With WC, we obtain for RbK3I4 in Cmmm an enthalpy of formation of -1.63 eV atom⁻¹. With SOGGA, we obtain for ordered Ba₀.₅Ca₀.₅CoO₄ in C2 (remark: doubtful: it includes the strain energy of another functional's geometry) an enthalpy of formation of -1.48 eV atom⁻¹.